Computed values

* GdNi4As2 [#136]: DFT (r2SCAN) largest atomic moment 7.04 μB, magnetisation 0.00 T, size of the spin polarisation at Fermi level 0.0 %, lead of parallel spins over the best other order -7 meV per magnetic atom